Simulation summary

When the gas-phase reaction Hf(OEt)4 + NH3 → Hf(NH2)(OEt)3 + EtOH is calculated with CCSD(T)//PBE0-D3(BJ) (remark: not checked against measurements; the saddle lies below the separated products; the barrier from the reactants' complex may be much higher), the enthalpy of activation, ΔH‡, at T = 298 K for a single step, with separated reactants as the zero of enthalpy is 40.5 kJ mol⁻¹.
When the reaction SiHCH3* → SiCH3* + H* on Ru/Si-terminated CsCl-type RuSi(110) is calculated with harmonic transition-state theory on rev-vdW-DF2 (remark: this method missed its lab check on barriers), the lg(k_fwd/s⁻¹) at 200 °C is 10.5, the lg(k_fwd/s⁻¹) at 300 °C is 11.1, the lg(k_fwd/s⁻¹) at 400 °C is 11.6 and the log10 of the reverse rate constant in s⁻¹ at 300 °C, per site at unit coverages is 10.4.
We ran one-shot HSE06 on r2SCAN+rVV10 orbitals and geometries on a free-standing (001) film of 5 cation layers cut from tetragonal (P42/nmc) Hf0.5Zr0.5O2 (indexed on a 3.6 × 3.6 × 5.2 Å cell, Hf and Zr in alternate planes, bare) (remark: not checked against measurements) and found that its surface energy (mean of both faces) is 1.29 J m-2, its energy measured from that of the bulk P21/c monoclinic structure is 538.5 meV per cation and its bulk energy of the parent phase with respect to monoclinic P21/c bulk is 125.5 meV per cation.
When wurtzite AlN with B on 20.8% of the cation sites (stress-free, one quasi-random Al38B10N48 cell) is calculated with GGA-PBEsol (remark: the same calculation in r2SCAN+rVV10 missed its lab check), the optical dielectric constant normal to the c-axis is 4.72 and the out-of-plane optical dielectric constant (parallel to c) is 4.93.
When a single substitutional Co impurity in the surface plane of Al(111) is calculated with rev-vdW-DF2 (remark: a lower magnetic state may have been missed), the Co height above the topmost atoms of the clean surface is -0.44 Å, the deviation of the cobalt atom from the regular lattice position is 0.44 Å, the nearest-neighbor Co–Al distance is 2.46 Å, the net Bader charge of Co is -1.56 e and the maximum atomic displacement d_max in the host is 0.15 Å.
When rutile-structured TiO2 with 1 aluminum substituted for titanium and 1 interstitially incorporated hydrogen per 8 formula units (epitaxial (001) film at a biaxial strain of 0%, most stable of the arrangements tested, P1 structure) is calculated with DD-PBE0 on r2SCAN+rVV10 geometries (remark: not checked against measurements), the calculated band gap is 3.49 eV.
We ran PBE0-D3(BJ)/SMD//B3LYP-D4 on water-induced Ga–As bond scission in aqueous GaCl2(H2O)-AsH2 (a molecular model of GaAs) (hydrolysis pathway, in pure water, 3 extra water molecules treated explicitly) (remark: this method missed its lab check; includes the metal's uptake of water; the metal may hold too few waters) and found that its Gibbs free energy of the reactant complex relative to the separated reactants at 25 °C is -10.5 kJ mol⁻¹, its G_rel of the first TS (H transfer) at 25 °C, referenced to the free reactants is 47.6 kJ mol⁻¹, its free energy of the intermediate with respect to the isolated reactants at 25 °C (bond unbroken, no new group on the metal center except water) is 30.2 kJ mol⁻¹, its ΔG of TS2 vs. separated reactants (Ga–As cleavage, 25 °C) is 50.1 kJ mol⁻¹ and its ΔG of the product complex vs. separated reactants (25 °C) is 6.0 kJ mol⁻¹.
We ran RPBE on an isolated Ru adatom on Rh(111) covered with 0.25 ML of C (remark: not checked against measurements; the adatom is metastable, as it's lower once it enters or rearranges the surface; the added element's arrangement is assumed) and found that its activation energy for adatom hopping along the easiest direction is 1.768 eV.
We ran HSE on Se vacancy filled by CH in a freestanding 2H-WSe2 monolayer and found that its lowest-energy charge state for a mid-gap Fermi level is -1 e, its highest thermodynamically stable charge state is 0.00 e and its minimum stable defect charge q_min is -1 e.
When adsorbed NH2 on clean GaN(10-10) (non-dissociative adsorption, θ = 1.01 nm⁻²) is calculated with HSE06-D3//r2SCAN+rVV10 (remark: not checked against measurements), the E_slab+ads − E_slab − E_ads,free is -2.11 eV.
We ran r2SCAN-D4//ωB97X-D3(BJ) on the MoClBr⁺ + Br + 2e⁻ channel in electron ionization of gaseous MoClBr2 (remark: not checked against measurements) and found that its thermodynamic threshold (T = 0 K) is 11.85 eV.
We ran optB88-vdW//rev-vdW-DF2 on *IrF6 + *AlCl3 → *IrF5 + *AlCl3F on the mixed Al/Ir-terminated IrAl(110) surface (remark: this method puts whole depositions too far uphill; the surface itself rearranges) and found that its reaction energy with each species adsorbed separately is -2.34 eV.
We ran rev-vdW-DF2//r2SCAN+rVV10 on SiH2Cl2 adsorbed at a hydroxylated wurtzite ZnO(0001) surface bearing 5.6 OH in bridging sites per nm² (coverage 0.92 per nm², reacted: split into SiH2Cl (on O) and Cl (on Zn), 1 Si-Cl bond opened) (remark: not checked against measurements; the slab has an unscreened polarization field; other products may be lower) and found that its ΔE_ads, reactive, from the gas phase (exothermic < 0) is -2.92 eV.
We ran r2SCAN+rVV10 on the reaction H2O(g) → OH* + H* (dissociative adsorption) at two neighbouring atoms of a step's edge (bare Si and bare Si) on otherwise hydrogen-terminated Si(001) 2x1 surface with non-rebonded SB-type steps (lateral cell area of 4.73 nm²) and found that its change in activation energy on including ZPE, with the adsorbed state as the initial state is -0.13 eV, its change in the transition-state energy on including ZPE, versus separated reactants is -0.05 eV, its ZPE correction to the adsorption energy of the unreacted adsorbed state is 0.08 eV and its ΔZPE of reaction (separated reactants → product) is 0.01 eV.
We ran ωB97M(2)//PBE0-D3(BJ) on the gas-phase reaction Cu(NEtMe) → Cu(NHMe) + C2H4 (remark: not checked against measurements) and found that its molar enthalpy of reaction, Δ_rH_m, at 298 K is 84.5 kJ mol⁻¹.
We ran HSE06-D3(BJ)//r2SCAN+rVV10 on the reaction O-H* + O-Sn(NMe2)3* → (O)2Sn(NMe2)2* + HNMe2 (later ligand exchange; following O-H* + Sn(NMe2)4 → O-Sn(NMe2)3* + HNMe2; the grafted Sn is bonded to two O of the surface) on amorphous InGaZnO4 with 6.9 OH per nm² (1.16 nm² cell) (remark: r2SCAN+rVV10 missed its lab check on barriers; one patch of a glass that a learned potential made; other bonds change too) and found that its reverse barrier from the adsorbed products is 0.09 eV and its overall energy barrier including desorption (largest rise from any state to a later one) is 2.58 eV.
We ran PBEsol on r2SCAN+rVV10 geometries on perovskite SrZrO3 with 2 Sr replaced by Ba in a supercell of 8 formula units (one quasi-random atomic arrangement, vanishing stress tensor, symmetry P21/m, pseudo-cubic axes a, b, c from shortest to longest) (remark: not checked against measurements) and found that its mean Z*aa(Ba) is 2.65 e, its mean barium dynamical effective charge along the b axis is 2.77 e, its mean Born effective charge Z*cc of Ba is 2.58 e, its mean Z*aa(Sr) is 2.47 e, its mean strontium dynamical effective charge along the b axis is 2.48 e and its mean Born effective charge Z*cc of Sr is 2.63 e.
We ran r2SCAN+rVV10 on an adsorbed molybdenum cluster of 6 atoms on graphene (putative global minimum, unreacted with the surface) (remark: this method missed its lab check; the program warned about an electronic state) and found that its −E_form per atom of the adsorbed cluster, relative to isolated adatoms (positive = stable) is 2.68 eV, its detachment energy of one atom to an isolated adatom is 3.74 eV, its excess energy per atom relative to the bulk metal is 3.02 eV, its binding energy per atom relative to free atoms (positive = bound) is 2.97 eV, its binding energy relative to separate adsorbed clusters of 4 and 2 atoms (positive if bound) is 4.72 eV and its binding energy relative to separate adsorbed clusters of 3 and 3 atoms (positive if bound) is 5.66 eV.
When the reaction Si-C + H2O → Si-OH + H-C of one molecule with one Si-C bond in amorphous silicon oxycarbide with 9% C and no H (modelled as Si42C10O64) (mean over 3 typical bonds) is calculated with rev-vdW-DF2 on r2SCAN+rVV10 geometries (remark: the same calculation in r2SCAN+rVV10 missed its lab check on reaction energies; the glass is a bond-switching model), the overall reaction energy from the free gas molecule and guest-free glass to the product (negative if downhill) is 0.72 eV.
We ran ωB97X-D3(BJ) on gaseous WH2Cl3 (name: trichlorodihydridotungsten) (remark: a structure keeps a stray imaginary mode) and found that its zero-point vibrational energy (ZPVE) is 0.503 eV and its harmonic wavenumber of the highest-frequency mode is 2154 1/cm.
We ran optB88-vdW//rev-vdW-DF2 on H transfer from Ni(acac)2* to the Ni(111) surface to give Ni(CH3C(O)CHC(CH2)O)(acac)* + H* (acac: acetylacetonate) (remark: this method puts whole depositions too far uphill) and found that its reaction energy with each species adsorbed separately is -0.28 eV.
We ran GGA-PBEsol on tungsten disilicide (530) (C11b structure, unreconstructed, vicinal to (110)) (remark: not checked against measurements) and found that its surface energy is 2.73 J m-2.
We ran transition-state theory on optB88-vdW//r2SCAN+rVV10 on the reaction O-H* + MoO2Cl2 → O-MoO2Cl* + HCl at a full inhibitor layer of (dimethylamino)trimethylsilane (bound by SiMe3(NMe2) + H* → SiC3H9* + C2H7N; 2.5 per nm²), less one molecule per cell, on amorphous HfO2 surface with an OH density of 6.7 nm⁻² (1.19 nm² slab cell, gas phase at 10 Pa) (remark: not checked against measurements; one patch of a glass that a learned potential made; with estimated vibrations) and found that its base-10 logarithm of the per-site net rate in s⁻¹ at 250 °C, assuming no competing reactions is 4.2, its base-10 logarithm of the per-site net rate in s⁻¹ at 400 °C, assuming no competing reactions is 3.9 and its base-10 logarithm of the per-site net rate in s⁻¹ at 550 °C, assuming no competing reactions is 3.2.
We ran ωB97X-D3(BJ) on gaseous RuH4⁺ (doublet, rearranged, cation of: ruthenium tetrahydride) and found that its minimum internuclear distance r_min(Ru–H) is 1.645 Å.
When the deprotonation of [Zr(O2)(OH)2(H2O)2] to [Zr(O2)(OH)3(H2O)]⁻ and H⁺ in aqueous solution (ligand, in any protonation state: peroxide) is calculated with LC-ωPBE-D3(BJ)/SMD//B3LYP-D4 with no outer waters and a literature proton hydration energy (remark: the same calculation in ωB97M-V/SMD missed its lab check; the method's mean absolute error on like measurements is 4.1 log units), the pKa (25 °C) is 8.7.
When cyclo[CH2CH2CH2CHCH](ads) on Mo(321) is calculated with rev-vdW-DF2, the shortest C–Mo bond length between adsorbate and surface is 2.18 Å and the longest C-C bond length in the adsorbate is 1.54 Å.
When a Cl atom (in ClH2Si; bonded to Si, and to Ta of the surface) of reacted SiH2Cl2 (split into ClH2Si (on Ta) and Cl (on Ta)) on bare, distorted (100) surface of cubic TaN (adsorption density 0.65 nm⁻²) is calculated with r2SCAN ΔSCF on r2SCAN+rVV10 geometries (remark: its lab check passed, but had no case like this; the thin slab distorts; the surface is metastable, as it has a lower form; the slab is probably too thin, so it may be 0.4 eV off; other products may be lower), the EB(Cl 2p3/2) (EF = 0, calibrated to one experimental line) is 200.10 eV.
We ran r2SCAN+rVV10 on Ga on S's site in free-standing monolayer GaS (remark: the same atoms are lower as another defect; such values missed their lab check) and found that its double donor level (+2/+1) above Ev is -0.51 eV, its double donor level (+2/+1) below Ec is 3.32 eV, its ε(+2/+1) vs. vacuum is -7.00 eV, its donor level (+1/0) above Ev is 0.52 eV, its donor level (+1/0) below Ec is 2.28 eV and its ε(+1/0) vs. vacuum is -5.97 eV.
When the (9 -1 1) surface of Pb in Fm-3m (unreconstructed, vicinal to (100)) is calculated with LDA on rescaled PBEsol geometries (remark: not checked against measurements), the surface energy is 0.51 J m-2.
When interstitial B in Si2ON2 in Cmc21 is calculated with r²SCAN, the shortest B–O bond length, q = +3 is 1.35 Å, the shortest B–O bond length, q = +2 is 1.50 Å, the shortest B–N bond length, q = +1 is 1.41 Å, the shortest B–O bond length, q = 0 is 1.23 Å, the shortest B–O bond length, q = -1 is 1.28 Å and the shortest B–O bond length, q = -2 is 1.40 Å.
When the reaction RuO4 → RuO3* + O* at a full inhibitor layer of trichloro(propyl)silane (bound by Si(nPr)Cl3 → SiC3H7Cl2* + Cl*; 2.0 per nm²), less one molecule per cell, on bare Cu(111) (1.48 nm² cell, gas at 10 Pa) is calculated with transition-state theory on r2SCAN+rVV10 (remark: not checked against measurements; the inhibitors move aside, over an unknown barrier; with estimated vibrations), the Arrhenius activation energy at 250 °C, relative to the adsorbed state is 0.73 eV, the log10 of the pre-exponential factor for the reaction from the adsorbed state in s⁻¹ at 250 °C is 13.2, the log k (base 10, k in s⁻¹) for the surface reaction from the adsorbed state at 250 °C is 6.2, the log10 of the backward rate constant (s⁻¹) at 250 °C is 11.0 and the log10(forward TOF / s⁻¹) at 250 °C, without the back reaction is 4.2.
We ran optB88-vdW//r2SCAN+rVV10 on the reaction O-H* + Hf(NMe2)4 → O-Hf(NMe2)3* + HNMe2 (Hf(NMe2)4 = tetrakis(dimethylamido)hafnium) at a full inhibitor layer of acetylacetone (enol) (bound by Hacac + OH* → C5H7O2* + H2O; 3.6 per nm²), less one molecule per cell, on amorphous Al2O3 surface with an OH density of 7.2 nm⁻² (slab cell with a surface area of 1.11 nm²) (remark: not checked against measurements; one patch of a glass that a learned potential made; the slab has a lower form) and found that its adsorbed-product state energy with respect to the isolated reactants is 0.15 eV.